According to r2SCAN+rVV10, the reaction H2O(g) → OH* + H* (dissociative adsorption; OH goes to the Al adatom and H to the N rest atom) at an adatom and the nearest rest atom (bare Al and bare N) on bare AlN(000-1)-2×2 surface with Al adatoms (slab model with a 1.00 nm² lateral cell) has a bond distance of the new O-Al bond in the product state of 1.70 Å and a bond distance of the new H-N bond in the product state of 1.02 Å. At the r2SCAN+rVV10 level, the ligand transfer F* + Hacac → acac* + HF, which hands acac to a top Al atom (originally bonded to 3 O and 3 F) on fluorinated α-phase Al<sub>2</sub>O<sub>3</sub>(0001) with 15.3 F per square nanometre (periodic surface cell, 1.37 nm² in area) (remark: a surface atom is also pulled from its site; the product has a lower form) shows an O-Al distance of the newly formed bond in the product of 1.91 Å.